First-principles data

Task: estimate the PBEsol result for TiCoNi2Al2 (Amm2).
Answer: density of states within about 0.2 eV of the Fermi level 0.625 states/eV per atom

Task: estimate the LDA result for GeCo (Pm-3m) (spins ferromagnetic) (remark: doubtful: it includes the strain energy of another functional's geometry).
Answer: formation energy 0.02 eV/atom

Task: estimate the PBEsol+D3(BJ) result for LiC (Immm) (+1% biaxial strain in the (010) plane).
Answer: electron effective mass 0.54 m_e

Q: What does PBE give for γ-TiAl (P4/mmm) (at 6 GPa)?
A: The lattice constant a is 2.780 Å, the lattice constant c is 3.999 Å, the density is 4.022 g/cm³, the mean distance to the nearest neighbour is 2.780 Å, the shortest distance from Ti to its first shell of neighbours is 2.780 Å and the longest distance from Ti to its first shell of neighbours is 2.804 Å.
When TiAl (tetragonal P4/mmm) is measured, a = 2.826, c = 4.074 Å (phase in multiphase Dy-doped Ti-Al alloy, XRD Rietveld refinement). When TiAl (γ, P4/mmm) at ambient pressure is measured, the density is 3.83 g/cm³.